r²SCAN predicts that an Ni atom inserted into amorphous GeO<sub>2</sub> (charge state 0, ground-state site in each structural model, averaged over models) (remark: this method missed its lab check; a learned potential made the glass) has a nearest-neighbour distance from Ni of 1.86 angstrom.

r²SCAN predicts that an extra Ni atom in amorphous ZrSiO4 (charge +1, mean over cells' lowest sites) (remark: this method missed its lab check; a learned potential made the glass) has a nearest-neighbour distance from Ni of 1.92 angstrom.

r²SCAN predicts that interstitial Ni at the Ga core of the Frank partial of vacancy type in GaAs (F-43m) (Burgers vector 1/3⟨111⟩, line along ⟨110⟩, fault plane (111), lowest core structure found, one defect per 16.0 Å of line) has a nearest-neighbour distance of Ni in the bulk, charge state 0 of 2.39 angstrom, a net charge on the nickel atom from Löwdin population analysis, for the bulk defect with total charge 0 of 0.48 e and a V<sub>rel</sub> in bulk (charge state 0) of 7.4 Å3.

r²SCAN gives an Ni atom inserted into amorphous SrTiO<sub>3</sub> (charge state +2, ground-state site in each structural model, averaged over models) (remark: this method missed its lab check; a learned potential made the glass) a nearest-neighbour distance from Ni of 1.92 angstrom.